Calculated properties

Ti2Ni2GePt [Pmn21] was studied in DFT (PBE), where its electronic density of states near the Fermi level (within about 0.4 eV) equals 0.812 states/eV per atom.
F substituting for C in TaNb2CN2 [P3m1] (1 in 4) was studied in DFT (r2SCAN) (remark: doubtful), where its electronic density of states near the Fermi level (within about 0.4 eV) equals 0.184 states/eV per atom.
Co$_{5}$Pt$_{4}$Pd [P4/mmm, no. 123] was studied in DFT (PBEsol), where its electronic density of states near the Fermi level (within about 0.4 eV) equals 1.190 states/eV per atom, its spin polarisation in the vicinity of the Fermi level equals -58.66 % and its max. atomic spin moment m$_{s}$ equals 1.850 Bohr magnetons.
beta-CoAl was studied in LAK (remark: doubtful), where its electronic density of states near the Fermi level (within about 0.4 eV) equals 0.324 states/eV per atom.
Within WC, HfZr2Ti2N5 [R3m] is found to have an electronic density of states near the Fermi level (within about 0.4 eV) of 0.356 states/eV per atom.
Within DFT (PBE), Ni4CuAuIn6 [Immm] (remark: doubtful: the average over energy may be far from the value at the Fermi level itself, and can even change the other way) is found to have an electronic density of states near the Fermi level (within about 0.4 eV) of 0.480 states/eV per atom.
Ge substituting for Ni in LiNiO2 [I41/amd] (25% Ge) was studied in PBE+U, where its electronic density of states near the Fermi level (within about 0.4 eV) equals 0.167 states/eV per atom, its spin polarisation in the vicinity of the Fermi level equals 97.77 %, its net spin magnetic moment per cell equals 4 Bohr magnetons and its max. atomic spin moment m$_{s}$ equals 1.748 Bohr magnetons.
Ge substituting for Si in Li$_{15}$Si$_{4}$ [I$\bar{4}$3d, no. 220] (1 in 8) was studied in DFT (PBE) (remark: doubtful), where its electronic density of states near the Fermi level (within about 0.4 eV) equals 0.245 states/eV per atom.
Within DFT (PBEsol), a neutral native C interstitial in Si$_{4}$Ge$_{3}$C [P$\bar{4}$3m, no. 215] (32-atom cell) is found to have an electronic density of states near the Fermi level (within about 0.4 eV) of 0.208 states/eV per atom.
Within DFT (PBEsol), Cu substituting for Rh in Ru3RhAl4 [Im-3m] (1 in 4) is found to have an electronic density of states near the Fermi level (within about 0.4 eV) of 0.645 states/eV per atom.
Within DFT (PBEsol), TiNbMn3Fe [Cmc21] is found to have an electronic density of states near the Fermi level (within about 0.4 eV) of 1.357 states/eV per atom.
Neutral antisite Sn on the Cd sublattice in CdB$_{4}$Sn [Pmmm, no. 47] (24-atom cell) was studied in r2SCAN+D3(BJ), where its electronic density of states near the Fermi level (within about 0.4 eV) equals 0.259 states/eV per atom.
Within DFT (r2SCAN), La$_{5}$Sn$_{3}$I [P6$_{3}$/mcm, no. 193] is found to have an electronic density of states near the Fermi level (within about 0.4 eV) of 0.784 states/eV per atom.
A neutral Si-site vacancy in CoNiSi$_{4}$ [P4/mmm, no. 123] (24-atom cell) was studied in vdW-DF, where its electronic density of states near the Fermi level (within about 0.4 eV) equals 0.310 states/eV per atom.
Neutral B in an interstitial position in CoNi$_{3}$Al$_{4}$ [Im$\bar{3}$m, no. 229] (32-atom cell) was studied in DFT (r2SCAN) (remark: doubtful: a missing or small moment may come from starting with too little spin, or none), where its electronic density of states near the Fermi level (within about 0.4 eV) equals 0.475 states/eV per atom.
Within rVV10, VMo3Te2S6 [Pm] is found to have an electronic density of states near the Fermi level (within about 0.4 eV) of 0.423 states/eV per atom and a ΔE$_{mix}$ vs. Pm VMo$_{3}$Te$_{8}$ and Pm VMo$_{3}$S$_{8}$ of -36.62 meV atom⁻¹.
A neutral B-site vacancy (site 12 of 12) in GaB$_{6}$As [C2, no. 5] (32-atom cell) was studied in DFT (PBE), where its electronic density of states near the Fermi level (within about 0.4 eV) equals 0.110 states/eV per atom.
Neutral O in an interstitial position in beta-La (36-atom cell) was studied in DFT (PBEsol), where its electronic density of states near the Fermi level (within about 0.4 eV) equals 1.550 states/eV per atom.
Within DFT (LDA), I substituting for Te (site 2 of 3) in VMoSTe$_{3}$ [P3m1, no. 156] (1 in 12) is found to have an electronic density of states near the Fermi level (within about 0.4 eV) of 0.417 states/eV per atom, a spin polarisation in the vicinity of the Fermi level of -20.85 %, a net spin magnetic moment per cell of 2.665 Bohr magnetons and a max. atomic spin moment m$_{s}$ of 0.625 Bohr magnetons.
Y substituting for Zr in rock-salt ZrC (1 in 16) was studied in DFT (PBE), where its electronic density of states near the Fermi level (within about 0.4 eV) equals 0.167 states/eV per atom.
A neutral Au-site vacancy in Pd$_{3}$AuSn$_{2}$ [P$\bar{3}$m1, no. 164] (36-atom cell) was studied in revPBE, where its electronic density of states near the Fermi level (within about 0.4 eV) equals 0.355 states/eV per atom.
Within DFT (PBE), a neutral Nb-site vacancy in ScNbC$_{2}$ [R$\bar{3}$m, no. 166] (under -0.5% of biaxial strain in the (0001) plane ({111} on the underlying cubic axes), 28-atom cell) is found to have an electronic density of states near the Fermi level (within about 0.4 eV) of 0.360 states/eV per atom.
Neutral antisite C on the Si sublattice in Ti$_{3}$C$_{2}$Si MAX phase (48-atom cell) was studied in DFT (r2SCAN), where its electronic density of states near the Fermi level (within about 0.4 eV) equals 0.300 states/eV per atom.
Within DFT (PBEsol), a neutral Mn-site vacancy in MnFePd$_{3}$Ni$_{3}$ [P$\bar{4}$m2, no. 115] (32-atom cell) is found to have an electronic density of states near the Fermi level (within about 0.4 eV) of 0.833 states/eV per atom, a spin polarisation in the vicinity of the Fermi level of -34.40 %, a net spin magnetic moment per cell of 34.54 Bohr magnetons and a max. atomic spin moment m$_{s}$ of 3.694 Bohr magnetons.
Within DFT (PBEsol), a neutral N-site vacancy in Ti$_{2}$CN [R$\bar{3}$m, no. 166] (28-atom cell) is found to have an electronic density of states near the Fermi level (within about 0.4 eV) of 0.291 states/eV per atom.
CaIn2 [P63/mmc] was studied in DFT (PBEsol), where its electronic density of states near the Fermi level (within about 0.4 eV) equals 0.187 states/eV per atom.
Cl substituting for Te in rock-salt LaTe [Fm-3m] (1 in 16) was studied in DFT (PBEsol), where its electronic density of states near the Fermi level (within about 0.4 eV) equals 0.679 states/eV per atom.
A neutral Ir vacancy (site 4 of 6) in Ti5MoIr6 [Pm] (24-atom cell) was studied in DFT (r2SCAN), where its electronic density of states near the Fermi level (within about 0.4 eV) equals 0.607 states/eV per atom.
hexagonal close-packed Al was studied in DFT (r2SCAN) (remark: doubtful), where its electronic density of states near the Fermi level (within about 0.4 eV) equals 0.465 states/eV per atom.
Within DFT (PBE), a neutral In-site vacancy in rock-salt InN (32-atom cell) (remark: doubtful) is found to have an electronic density of states near the Fermi level (within about 0.4 eV) of 0.391 states/eV per atom.
Hf4ZrTi2IrSi8 [Pm] was studied in r2SCAN+SOC, where its electronic density of states near the Fermi level (within about 0.4 eV) equals 0.401 states/eV per atom.
Neutral antisite Nb on the Ta sublattice (site 1 of 2) in TiTaNbO$_{6}$ [C2/m, no. 12] (36-atom cell) was studied in DFT (r2SCAN), where its electronic density of states near the Fermi level (within about 0.4 eV) equals 0.297 states/eV per atom.